Computed values

Formula, Functional, Remark, Result
a vacancy of S in free-standing monolayer MoS2 (2H) under 4% biaxial tension, rev-vdW-DF2, not checked against measurements, "formation energy of the neutral defect relative to α-S 3.29 eV; defect formation energy in the neutral charge state, Mo-rich limit 2.02 eV; defect formation energy in the neutral charge state, S-rich limit 3.29 eV"
substitutional Nb on the W site in freestanding 2H-WS₂ monolayer, r2SCAN+rVV10, not checked against measurements, zero-charge formation energy from bcc Nb and bcc W metals -0.63 eV
freestanding 2H-phase WSe₂ monolayer with one W atom replaced by Nb under 4% in-plane biaxial tension, HSE06, not checked against measurements, zero-charge formation energy from bcc Nb and bcc W metals -1.26 eV
W_Mo–H_ad defect pair in a free-standing trigonal-prismatic (2H) MoSe₂ monolayer, r2SCAN+rVV10, the same atoms are lower as another defect; not checked against measurements, "formation energy when neutral (from bcc W, H2 gas and bcc Mo) 2.14 eV"